Computed values

| formula | system | functional | remark | log₁₀ of the net reaction rate per surface site (s⁻¹) at 150 °C, side reactions ignored | log₁₀ of the net reaction rate per surface site (s⁻¹) at 250 °C, side reactions ignored | log₁₀ of the net reaction rate per surface site (s⁻¹) at 350 °C, side reactions ignored | log₁₀ of the net reaction rate per surface site (s⁻¹) at 450 °C, side reactions ignored |
|---|---|---|---|---|---|---|---|
| clean TiN(100) | reaction HfCp(OMe)3 → Hf(C5H5)(OMe)2* + OMe* (HfCp(OMe)3 = (cyclopentadienyl)trimethoxohafnium), 1.16 nm² supercell, gas pressure 10 Pa | transition-state theory on r2SCAN+rVV10 | this method missed its lab check on sticking probabilities; crowded by its periodic images; the product can fall back, so it assumes a further step that takes 1 s | -7.6 | -5.9 | -4.8 | -4.0 |